crystal  system  method  minimum nonbonded F(ads)···Rh(surf) distance [Å]  largest change in C-F bond length on adsorption [Å]
CF₄ on unpassivated, bare Rh(111)  adsorbed without dissociation, 1.01/nm²  r2SCAN+rVV10  3.17  -0.003